HSE06 gives Nb replacing Hf neighboring Ca replacing Hf in m-hafnium dioxide (charge 0, spin 1/2, about C1 symmetry, nucleus: Hf with 7 O at 2.04 to 2.25 Å, 3.79 Å from the atom with the most spin) (remark: this charge is never the stable one; the isotropic part lacks core polarization) a ¹⁷⁷Hf isotropic hyperfine parameter a_iso of -3.02 MHz and a dipolar ¹⁷⁷Hf hyperfine coupling constant T (A∥ = a_iso + 2T) of 0.05 MHz.